Computed values

Ir(111), with a quarter layer of O in fcc hollows (2×2), band of the antisymmetric Pt-C stretch of CH bonded to two C and Pt (mixed with the skeletal bend at CH bonded to two C and Pt; one mode per cell) at the reacting site after the step Pt(MeCp)Me3 → C9H15Pt* + H* (Pt(MeCp)Me3 dissociates at a C-H bond of the ring's methyl), 1.0 nm² cell by DFT (PBEsol) (remark: the product may have lower forms) -> mean length of the stretching bonds 2.310 Å
a-InGaZnO4 surface at a coverage of 6.9 OH/nm², band of the Ga-O stretch of OH bonded to Ga (the lower in wavenumber of 2 such; one mode per cell) at the reacting site after the step O-H* + O-AlMe2* → (O)2AlMe* + CH4 (earlier: AlMe3 monomer binds at O-H and loses Me as CH4), in-plane cell area of 1.2 nm² by rev-vdW-DF2 (remark: one small patch, and a learned potential made the glass; the product may have lower forms) -> mean length of the stretching bonds 1.838 Å
β-Si3N4(0001) (NH2: 6.0 nm⁻², NH: 6.0 nm⁻²), band of the Si-N stretch of NH2 bonded to Si (2 modes per cell) at the reacting site after the step N-H* + Si(nPr)Cl3 → N-Si(nPr)Cl2* + HCl, in-plane cell area of 1.5 nm² by r2SCAN+rVV10 (remark: the product may have lower forms) -> mean length of the stretching bonds 1.721 Å, Cartesian force constant between the bond's two atoms (along the bond) 20.9 eV/Å²
hydroxylated monoclinic ZrO2(001), with 7.5 bridging OH per nm², band of the O-H stretch of hydrogen-bonded OH bonded to two Zr (4 modes per cell), 1.1 nm² cell by rev-vdW-DF2 -> mean length of the stretching bonds 0.989 Å